First-principles data

MoW2Se2S4 in P-6m2 / r2SCAN and r2SCAN+rVV10 / largest linear electro-optic coefficient: 0.42 pm/V / (n³r)_max: 21.6 pm/V / largest electro-optic n³r normalised to the permittivity along the field: 1.60 pm/V
TaCrO4 in I4_1md, at a temperature of 300 K / r2SCAN+U / cubic anharmonicity of the forces at classical thermal amplitudes as a percentage of the harmonic term: 14 / % of heat-carrying phonon scattering from 4ph processes: 4 / coherence contribution to lattice thermal conductivity in percent: 3
AlInZnTeSe3 in P1 / r2SCAN+rVV10 and r2SCAN (remark: signs depend on the cell's orientation) / piezoelectric strain tensor component d21: -0.1 pC/N / piezoelectric strain tensor component d22: -0.6 pC/N / piezoelectric strain tensor component d23: 1.0 pC/N / piezoelectric strain tensor component d24: 0.7 pC/N / piezoelectric strain tensor component d25: 4.7 pC/N / piezoelectric strain tensor component d26: -0.6 pC/N
Ta2B in I4/mcm / DFT (r2SCAN) (remark: has imaginary modes) / largest imaginary phonon frequency: -151 cm⁻¹ / maximum phonon wavenumber: 573 cm⁻¹